formula  space group  system  measured  functional  result
barium tungsten nitride BaW6N9  No. 189  -  -  r2SCAN  volume 13 Å³ per atom
titanium niobium gallium germanide Ti3NbGaGe7  No. 44  (001)-oriented surface  -  BEEF-vdW, on RPBE's structures  adsorption energy ΔE_H calculated with the BEEF-vdW functional 0.08 eV; adsorption energy ΔE_N calculated with the BEEF-vdW functional 0.08 eV; ΔE_H* − ΔE_N* from BEEF-vdW 0.00 eV
RbW3Te3  P63/m  -  -  r2SCAN+rVV10  density ρ 8.72 g/cm^3; ΔE vs. competing phases -40 meV/atom; cohesive energy 5.18 eV per atom
Cu15Sb4BS20  I-4  slab: large  -  r2SCAN  r²SCAN adsorption energy of H2O -0.41 eV
strontium calcium nitride SrCa2N2  No. 12  -  -  HSE06  calculated VBM–CBM gap 1.8 eV
vacancy-ordered double perovskite Cl6Rb2Zr  No. 225  -  -  evGW0 from r2SCAN  minimum direct band gap (evGW0) 6.88 eV
CrVO4-type InO4P  -  -  band gap = 4.5 eV (orthorhombic)  an optimally tuned hybrid with spin-orbit coupling  calculated VBM–CBM gap 6.2 eV
wurtzite BeSe(10-10) surface  -  -  -  r2SCAN  surface energy per unit area 0.5 J m-2
Li4SrCu3F12  Im-3  -  -  r2SCAN  mean specific surface energy of the Wulff polyhedron 0.65 J m-2; flatness of the minimum-surface-energy crystal shape 1; elongation of the crystal's equilibrium form 1; formation energy of a 5-nanometer particle -2.696 eV per atom
Rb2ZnSiTe4  I-42m  -  -  r2SCAN  K_0 20 GPa
magnesium selenide MgSe2  No. 58  (101)-oriented surface  -  r2SCAN  surface energy per unit area 0.3 J m-2
titanium vanadium carbide Ti3VC4  No. 221  -  -  r2SCAN  density ρ 5.14 g/cm^3; ΔE vs. competing phases 26 meV/atom; cohesive energy 7.00 eV per atom; electronic DOS g(E_F) 0.29 per eV per atom
niobium selenide NbSe  No. 215  -  -  r2SCAN  K_0 82 GPa
calcium bismuth magnesium oxide Ca2Bi2Mg2O9  No. 165  -  -  PBEsol  K_0 116 GPa
Hf2Ta2B2C3  P-6m2  -  -  r2SCAN  volume 11 Å³ per atom
barium nickel palladium oxide Ba3Ni2PdO9  No. 194  -  -  r2SCAN+U  volume 14 Å³ per atom
Hf8Ti20Nb4CuC20S16  P3m1  -  -  r2SCAN  density ρ 6.39 g/cm^3; ΔE vs. competing phases 62 meV/atom; cohesive energy 6.65 eV per atom; electronic DOS g(E_F) 0.22 per eV per atom
strontium gold oxide SrAuO2  No. 12  -  -  r2SCAN  volume 16 Å³ per atom
tin ruthenium telluride Sn2RuTe2  No. 4  -  -  r2SCAN+rVV10  K_0 67 GPa
2H-NbSe2  -  -  -  optB88-vdW  magnetic moment per atom 0.0 μB per atom
Sr5Si2N6  C2/c  start: r²SCAN  -  G0W0@r2SCAN  smallest direct quasiparticle gap from G0W0 on top of r2SCAN 2.94 eV; direct QP gap minus fundamental QP gap (G_0W_0 from r2SCAN) 0.17 eV
magnesium hafnium oxide Mg2HfO4  No. 139  -  -  HSE06  volume 11 Å³ per atom
chromium rhodium telluride CrRh2Te4  No. 12  -  -  r2SCAN  largest atom-resolved magnetic moment 3.55 μB; saturation magnetization 0.00 T; magnitude of the spin polarization at the Fermi level 0.00 %; lowest energy among non-FM spin configurations, referenced to FM -18 meV per magnetic atom
Ge2SeS  P21/m  (102) surface  -  r2SCAN+rVV10  surface energy per unit area 0.3 J m-2